DFT results

Compound & Symmetry & Case & Method & Remark & Result \\
\hline
α-aluminum(III) oxide & - & iridium interstitial, most stable configuration of each charge state & DD-r2SCAN & the supercell may bias an open shell's anisotropy; not checked against measurements & lowest principal elastic dipole moment at charge +2 and E$_{F}$ = E$_{v}$ (positive sign: defect expands the lattice) 20.3 eV; middle eigenvalue of the elastic dipole tensor, charge state +2, E$_{F}$ at the valence band maximum (positive for lattice expansion) 24.0 eV; largest elastic dipole eigenvalue at charge +2, Fermi energy at the valence-band maximum (positive if the lattice expands) 49.8 eV \\
beta-Ga2O3 & C2/m & Fe on Ga's site next to interstitial H, in its lowest form at each charge & DD-r2SCAN & the supercell may bias an open shell's anisotropy; not checked against measurements & lowest eigenvalue of the elastic dipole tensor in charge state 0 (positive for lattice expansion) 3.4 eV; second-largest principal component of the elastic dipole tensor for charge state 0 (positive if the defect expands the lattice) 9.5 eV; highest principal component of the elastic dipole tensor, P$_{max}$ (charge state 0, positive for expansion of the host) 10.0 eV \\
cubic Sc2O3 & Ia-3 & Mg on Sc's site next to a vacancy of Sc, in its lowest form at each charge & r2SCAN & the supercell may bias an open shell's anisotropy; not checked against measurements & lowest principal elastic dipole moment at charge -1 and E$_{F}$ = E$_{v}$ (positive sign: defect expands the lattice) -6.3 eV; middle eigenvalue of the elastic dipole tensor, charge state -1, E$_{F}$ at the valence band maximum (positive for lattice expansion) 5.0 eV; largest elastic dipole eigenvalue at charge -1, Fermi energy at the valence-band maximum (positive if the lattice expands) 6.9 eV \\
4H-carborundum & - & complex formed by a carbon vacancy and a germanium atom occupying a silicon lattice site, most stable configuration of each charge state & r2SCAN & not checked against measurements & lowest principal elastic dipole moment at charge +2 and E$_{F}$ = E$_{v}$ (positive sign: defect expands the lattice) -0.9 eV; middle eigenvalue of the elastic dipole tensor, charge state +2, E$_{F}$ at the valence band maximum (positive for lattice expansion) 3.5 eV; largest elastic dipole eigenvalue at charge +2, Fermi energy at the valence-band maximum (positive if the lattice expands) 6.9 eV \\
hexagonal gallium mononitride & - & complex formed by a nitrogen interstitial and a germanium atom occupying a gallium lattice site, most stable configuration of each charge state & r2SCAN & not checked against measurements & lowest principal elastic dipole moment at charge +1 and E$_{F}$ = E$_{v}$ (positive sign: defect expands the lattice) 7.7 eV; middle eigenvalue of the elastic dipole tensor, charge state +1, E$_{F}$ at the valence band maximum (positive for lattice expansion) 13.8 eV; largest elastic dipole eigenvalue at charge +1, Fermi energy at the valence-band maximum (positive if the lattice expands) 21.8 eV \\
BN & F-43m & Be on B's site next to C on N's site, in its lowest form at each charge & DD-r2SCAN & not checked against measurements & lowest principal elastic dipole moment at charge -1 and E$_{F}$ = E$_{v}$ (positive sign: defect expands the lattice) 8.0 eV; middle eigenvalue of the elastic dipole tensor, charge state -1, E$_{F}$ at the valence band maximum (positive for lattice expansion) 14.6 eV; largest elastic dipole eigenvalue at charge -1, Fermi energy at the valence-band maximum (positive if the lattice expands) 14.6 eV \\
monoclinic hafnium(IV) oxide & - & complex formed by a lithium interstitial and a silicon atom occupying a hafnium lattice site, most stable configuration of each charge state & HSE06 & not checked against measurements & lowest principal elastic dipole moment at charge +1 and E$_{F}$ = E$_{v}$ (positive sign: defect expands the lattice) -19.4 eV; middle eigenvalue of the elastic dipole tensor, charge state +1, E$_{F}$ at the valence band maximum (positive for lattice expansion) -4.5 eV; largest elastic dipole eigenvalue at charge +1, Fermi energy at the valence-band maximum (positive if the lattice expands) 4.7 eV \\
wurtzite AlN & P63mc & C on N's site next to Zr on Al's site, in its lowest form at each charge & HSE06 & not checked against measurements & lowest principal elastic dipole moment at charge +1 and E$_{F}$ = E$_{v}$ (positive sign: defect expands the lattice) 12.8 eV; middle eigenvalue of the elastic dipole tensor, charge state +1, E$_{F}$ at the valence band maximum (positive for lattice expansion) 16.0 eV; largest elastic dipole eigenvalue at charge +1, Fermi energy at the valence-band maximum (positive if the lattice expands) 16.0 eV \\
cubic yttrium sesquioxide & - & complex formed by a hafnium atom occupying an yttrium lattice site and a calcium atom occupying an yttrium lattice site, most stable configuration of each charge state & HSEsol & the supercell may bias an open shell's anisotropy; unreliable, as a carrier is only weakly bound; not checked against measurements & lowest principal elastic dipole moment at charge -1 and E$_{F}$ = E$_{v}$ (positive sign: defect expands the lattice) -4.1 eV; middle eigenvalue of the elastic dipole tensor, charge state -1, E$_{F}$ at the valence band maximum (positive for lattice expansion) -3.4 eV; largest elastic dipole eigenvalue at charge -1, Fermi energy at the valence-band maximum (positive if the lattice expands) -0.6 eV \\
diamond (carbon) & - & complex formed by a carbon vacancy and substitutional sulfur, most stable configuration of each charge state & r2SCAN & - & lowest eigenvalue of the elastic dipole tensor in charge state 0 (positive for lattice expansion) -28.1 eV; second-largest principal component of the elastic dipole tensor for charge state 0 (positive if the defect expands the lattice) 19.9 eV; highest principal component of the elastic dipole tensor, P$_{max}$ (charge state 0, positive for expansion of the host) 19.9 eV \\
zircon (ZrSiO$_{4}$) & - & chlorine interstitial, in the lowest-lying minimum on its diffusion path & PBEsol & a rival form or path lies close; not checked against measurements & lowest principal elastic dipole moment at charge +1 and E$_{F}$ = E$_{v}$ (positive sign: defect expands the lattice) 6.5 eV; middle eigenvalue of the elastic dipole tensor, charge state +1, E$_{F}$ at the valence band maximum (positive for lattice expansion) 17.2 eV; largest elastic dipole eigenvalue at charge +1, Fermi energy at the valence-band maximum (positive if the lattice expands) 20.2 eV \\
diamond cubic elemental silicon & Fd$\bar{3}$m, cubic & complex formed by a silicon interstitial and substitutional bismuth, most stable configuration of each charge state & DD-r2SCAN & - & lowest principal elastic dipole moment at charge -1 and E$_{F}$ = E$_{v}$ (positive sign: defect expands the lattice) 6.7 eV; middle eigenvalue of the elastic dipole tensor, charge state -1, E$_{F}$ at the valence band maximum (positive for lattice expansion) 7.2 eV; largest elastic dipole eigenvalue at charge -1, Fermi energy at the valence-band maximum (positive if the lattice expands) 32.5 eV \\
zinc-blende aluminium arsenide & F$\bar{4}$3m, cubic & complex formed by a silicon atom occupying an aluminum lattice site and a silicon atom occupying an aluminum lattice site, most stable configuration of each charge state & r2SCAN & the pair may not be bound; not checked against measurements & lowest principal elastic dipole moment at charge +2 and E$_{F}$ = E$_{v}$ (positive sign: defect expands the lattice) -3.5 eV; middle eigenvalue of the elastic dipole tensor, charge state +2, E$_{F}$ at the valence band maximum (positive for lattice expansion) -3.3 eV; largest elastic dipole eigenvalue at charge +2, Fermi energy at the valence-band maximum (positive if the lattice expands) -3.1 eV \\
zinc-blende gallium monophosphide & - & arsenic interstitial, in the lowest-lying minimum on its diffusion path & r2SCAN & a rival form or path lies close; not checked against measurements & lowest principal elastic dipole moment at charge +1 and E$_{F}$ = E$_{v}$ (positive sign: defect expands the lattice) 9.6 eV; middle eigenvalue of the elastic dipole tensor, charge state +1, E$_{F}$ at the valence band maximum (positive for lattice expansion) 12.9 eV; largest elastic dipole eigenvalue at charge +1, Fermi energy at the valence-band maximum (positive if the lattice expands) 24.3 eV \\
tetragonal rutile tin(IV) oxide & - & complex formed by an oxygen vacancy and an antimony atom occupying a tin lattice site, most stable configuration of each charge state & HSE06 & not checked against measurements & lowest principal elastic dipole moment at charge +1 and E$_{F}$ = E$_{v}$ (positive sign: defect expands the lattice) -3.3 eV; middle eigenvalue of the elastic dipole tensor, charge state +1, E$_{F}$ at the valence band maximum (positive for lattice expansion) -0.2 eV; largest elastic dipole eigenvalue at charge +1, Fermi energy at the valence-band maximum (positive if the lattice expands) 6.9 eV \\
α-quartz silicon(IV) oxide & P3$_{2}$21, trigonal & complex formed by a tin atom occupying a silicon lattice site and a sulfur atom occupying an oxygen lattice site, most stable configuration of each charge state & HSE06 & the supercell may bias an open shell's anisotropy; not checked against measurements & lowest principal elastic dipole moment at charge +1 and E$_{F}$ = E$_{v}$ (positive sign: defect expands the lattice) -0.2 eV; middle eigenvalue of the elastic dipole tensor, charge state +1, E$_{F}$ at the valence band maximum (positive for lattice expansion) 4.3 eV; largest elastic dipole eigenvalue at charge +1, Fermi energy at the valence-band maximum (positive if the lattice expands) 9.5 eV \\
CaF2 & Fm-3m & O on F's site next to interstitial F, in its lowest form at each charge & DD-r2SCAN & the supercell may bias an open shell's anisotropy; not checked against measurements & lowest principal elastic dipole moment at charge -1 and E$_{F}$ = E$_{v}$ (positive sign: defect expands the lattice) 5.1 eV; middle eigenvalue of the elastic dipole tensor, charge state -1, E$_{F}$ at the valence band maximum (positive for lattice expansion) 6.3 eV; largest elastic dipole eigenvalue at charge -1, Fermi energy at the valence-band maximum (positive if the lattice expands) 6.3 eV \\
wurtzite zinc monoxide & - & gold atom occupying a zinc lattice site, most stable configuration of each charge state & r2SCAN & not checked against measurements & lowest eigenvalue of the elastic dipole tensor in charge state 0 (positive for lattice expansion) 4.3 eV; second-largest principal component of the elastic dipole tensor for charge state 0 (positive if the defect expands the lattice) 5.4 eV; highest principal component of the elastic dipole tensor, P$_{max}$ (charge state 0, positive for expansion of the host) 9.8 eV \\
hexagonal germanium(IV) oxide & - & complex formed by a phosphorus atom occupying a germanium lattice site and an aluminum atom occupying a germanium lattice site, most stable configuration of each charge state & HSE06 & not checked against measurements & lowest eigenvalue of the elastic dipole tensor in charge state 0 (positive for lattice expansion) -3.0 eV; second-largest principal component of the elastic dipole tensor for charge state 0 (positive if the defect expands the lattice) -1.8 eV; highest principal component of the elastic dipole tensor, P$_{max}$ (charge state 0, positive for expansion of the host) 0.6 eV \\
cuprite red copper oxide & - & complex formed by a zinc atom occupying a copper lattice site and a nitrogen atom occupying an oxygen lattice site, most stable configuration of each charge state & r2SCAN & not checked against measurements & lowest eigenvalue of the elastic dipole tensor in charge state 0 (positive for lattice expansion) 0.8 eV; second-largest principal component of the elastic dipole tensor for charge state 0 (positive if the defect expands the lattice) 0.8 eV; highest principal component of the elastic dipole tensor, P$_{max}$ (charge state 0, positive for expansion of the host) 1.4 eV \\
CuAu-I ordered In$_{0.5}$Ga$_{0.5}$As & P$\bar{4}$m2, tetragonal & molybdenum atom occupying a gallium lattice site, alloy with ordered site occupancies, energetically preferred defect structure taken separately for each charge & DD-r2SCAN & not checked against measurements & lowest principal elastic dipole moment at charge +1 and E$_{F}$ = E$_{v}$ (positive sign: defect expands the lattice) -0.2 eV; middle eigenvalue of the elastic dipole tensor, charge state +1, E$_{F}$ at the valence band maximum (positive for lattice expansion) 3.0 eV; largest elastic dipole eigenvalue at charge +1, Fermi energy at the valence-band maximum (positive if the lattice expands) 3.0 eV \\
ZB gallium monoarsenide & - & rhodium interstitial, most stable configuration of each charge state & r2SCAN & - & lowest eigenvalue of the elastic dipole tensor in charge state 0 (positive for lattice expansion) 1.8 eV; second-largest principal component of the elastic dipole tensor for charge state 0 (positive if the defect expands the lattice) 4.2 eV; highest principal component of the elastic dipole tensor, P$_{max}$ (charge state 0, positive for expansion of the host) 8.0 eV \\
magnesium monoxide & Fm$\bar{3}$m, cubic & complex formed by a titanium atom occupying a magnesium lattice site and a lithium atom occupying a magnesium lattice site, most stable configuration of each charge state & HSE06 & the supercell may bias an open shell's anisotropy; not checked against measurements & lowest eigenvalue of the elastic dipole tensor in charge state 0 (positive for lattice expansion) -0.7 eV; second-largest principal component of the elastic dipole tensor for charge state 0 (positive if the defect expands the lattice) 1.0 eV; highest principal component of the elastic dipole tensor, P$_{max}$ (charge state 0, positive for expansion of the host) 1.6 eV \\
rhombohedral lanthanum aluminium oxide & R$\bar{3}$c, rhombohedral & palladium interstitial, in the lowest-lying minimum on its diffusion path & PBEsol & rough, as the host's stress is far from linear; depends on the cell's size; not checked against measurements & lowest principal elastic dipole moment at charge +2 and E$_{F}$ = E$_{v}$ (positive sign: defect expands the lattice) 18.2 eV; middle eigenvalue of the elastic dipole tensor, charge state +2, E$_{F}$ at the valence band maximum (positive for lattice expansion) 22.7 eV; largest elastic dipole eigenvalue at charge +2, Fermi energy at the valence-band maximum (positive if the lattice expands) 37.0 eV \\